Calculated properties

CoNiCu (P4mm), (110) surface, 3.5 Å film | HSE06 | density of states within about 0.2 eV of the Fermi level: 0.148 states/eV per atom | spin polarisation near the Fermi level: 44.30 % | largest spin moment on one atom: 2.310 μB
Al2Zn2Ca, (100) slab, roughly 8 Å in thickness, outermost Al sites occupied by Ga | LDA (remark: doubtful) | density of states within about 0.2 eV of the Fermi level: 0.437 states/eV per atom
BaIr (P63/mmc), (11-20) surface, 5.3 Å film | HSE06 (remark: doubtful) | density of states within about 0.2 eV of the Fermi level: 0.414 states/eV per atom
(010) AlIn2F6 surface (C2/m, #12), t_film = 3.6 Å | HSE06 | density of states within about 0.2 eV of the Fermi level: 0.052 states/eV per atom
WRh2Co, (100) film, about 8 Å thick ({0001} on the underlying hexagonal axes), with Ir for the outermost Co | rev-vdW-DF2 | density of states within about 0.2 eV of the Fermi level: 0.912 states/eV per atom | spin polarisation near the Fermi level: 1.19 % | largest spin moment on one atom: 0.861 μB
(100) Al5Ni2Ta surface (I4/mmm, #139), t_film = 7.9 Å | PBEsol | density of states within about 0.2 eV of the Fermi level: 0.379 states/eV per atom
(110) GaAg2PdF6 surface (P-1, #2), t_film = 9.7 Å | LDA (remark: doubtful: the cells may differ in a second way, such as a distortion that only some of them made, so their differences needn't come from the stated change) | density of states within about 0.2 eV of the Fermi level: 0.410 states/eV per atom
AlK2F6 (P-3m1, #164) | r²SCAN+D3(BJ)-ATM (remark: doubtful: a missing or small moment may come from starting with too little spin, or none) | density of states within about 0.2 eV of the Fermi level: 1.415 states/eV per atom
(110) Ga3Ti2 surface (P4/m, #83), t_film = 13.2 Å | HSE06 | density of states within about 0.2 eV of the Fermi level: 0.481 states/eV per atom
(110) full-Heusler SnNi2Zr surface, t_film = 11.0 Å | BEEF-vdW | density of states within about 0.2 eV of the Fermi level: 0.804 states/eV per atom
CoCuSn6 (R-3), (10-10) surface, 5.3 Å film | HSE06 | density of states within about 0.2 eV of the Fermi level: 0.421 states/eV per atom
(001) NiNbB2 surface (Pnma, #62), t_film = 8.1 Å | PBEsol | density of states within about 0.2 eV of the Fermi level: 0.599 states/eV per atom